{"compound": "zinc-blende GaAs", "space_group": "F-43m", "system": "Ga on As's site next to a vacancy of As, charge +1", "method": "r²SCAN", "remark": "such values missed their lab check, which had only other elements; one k-point can split like atoms by about 0.3 eV", "initial-state shift in Ga 2p core-electron binding energy (ΔCEBE) from its perfect-crystal value, for a single atom 1.4 Å from the defect center [eV]": 0.12, "initial-state shift in Ga 2p core-electron binding energy (ΔCEBE) from its perfect-crystal value, for a single atom 1.6 Å from the defect center [eV]": -0.17, "Ga 2p ΔBE (initial state, defective minus perfect crystal, 2-atom average at 3.2 Å from the defect center) [eV]": 0.81, "Ga 2p ΔBE (initial state, defective minus perfect crystal, 2-atom average at 3.4 Å from the defect center) [eV]": -0.26, "initial-state shift in Ga 2p core-electron binding energy (ΔCEBE) from its perfect-crystal value, for a single atom 3.5 Å from the defect center [eV]": 0.31, "initial-state shift in Ga 2p core-electron binding energy (ΔCEBE) from its perfect-crystal value, for a single atom 5.0 Å from the defect center [eV]": 0.81}